DFT results

With DFT-HSE06, we obtain for the (101) facet of Pt<sub>3</sub>Cu<sub>4</sub> (I4/mmm) (8.2 Å thin film) a workfunction of 4.87 eV.
Calculations on IrRhCo<sub>2</sub> (I-4m2) with MGGAC yield a total magnetic moment per atom of 1.16 μ_B/atom.
With DFT-HSE06, we obtain for HfZrAsP (P-6m2) a density of states within about 0.4 eV of the Fermi energy of 0.229 states/eV per atom.
Calculations on the (100) facet of ScNbSi (P4/nmm) (3.8 Å thin film) with r²SCAN+rVV10 (remark: doubtful: it includes the strain energy of another functional's geometry) yield an E<sub>surf</sub> of 2.05 J m-2.
Calculations on a substitutional gallium impurity at the cobalt site (site 5 of 5) in Ru<sub>3</sub>Rh<sub>2</sub>Co<sub>5</sub> (P3m1) (20% Ga-doped) with DFT-PBEsol yield a spin polarisation of the electronic states near the Fermi level of -4.57 % and a maximum atom-resolved spin moment of 1.754 Bohr magnetons.
Calculations on a substitutional arsenic impurity at the oxygen site in a sheet of GeO (12.5% As-doped) with WC (remark: doubtful) yield a workfunction of 4.78 eV.
With TASK, we obtain for a two-dimensional structure of HfTeSe<sub>4</sub> (C2/m) (thickness 1 layer) an E<sub>vac</sub> − E<sub>VBM</sub> of 5.76 eV.
With DFT-r2SCAN, we obtain for the (110) surface of Hf3Pd5 (P4/mmm) (7.2 Å film) (remark: doubtful) a density of states within about 0.2 eV of the Fermi energy of 0.527 states/eV per atom.
With DFT-r2SCAN, we obtain for a substitutional nitrogen impurity at the oxygen site in CsCoC<sub>4</sub>O<sub>4</sub> (I-4) (1/16 substitution) a net spin magnetic moment per cell of 1 Bohr magnetons and a maximum atom-resolved spin moment of 0.745 Bohr magnetons.
With DFT-r2SCAN, we obtain for Al substituting for Pt (next to 11 Pt and 1 Rh) in RhPt8 (I4/mmm) (1 in 24) a density of states within about 0.4 eV of the Fermi energy of 1.324 states/eV per atom.
Calculations on the (110) facet of TiTaWAl (F-43m) (9.0 Å thin film) with rMS-RPBEl (remark: doubtful: it includes the strain energy of another functional's geometry) yield an E<sub>surf</sub> of 2.27 J m-2.
Calculations on the (101) facet of GdFe<sub>2</sub>B<sub>2</sub> (I4/mmm) (13.4 Å thin film) with DFT-HSE06 yield a density of states within about 0.2 eV of the Fermi energy of 0.279 states/eV per atom, a spin polarisation of the electronic states near the Fermi level of 26.09 % and a maximum atom-resolved spin moment of 7.051 Bohr magnetons.
With rev-vdW-DF2, we obtain for AlGa3S4I4 (Cm) (remark: doubtful: it includes the strain energy of another functional's geometry) a formation energy per atom of -0.85 eV/atom.
Calculations on the (100) facet of perovskite NaCoF<sub>3</sub> (11.2 Å thin film) with PBEsol+U (remark: not the ground state) yield a total magnetic moment per atom of 0.60 μ_B/atom.
With DFT-r2SCAN, we obtain for Sc<sub>7</sub>Co<sub>2</sub>S<sub>2</sub> (Imm2) a volume of 18.4 Å³ per atom.
With DFT-HSE06, we obtain for the (110) facet of SnGe<sub>3</sub> (I-42d) (H-capped slab of thickness 4.2 Å) a CBM depth below vacuum of 2.88 eV.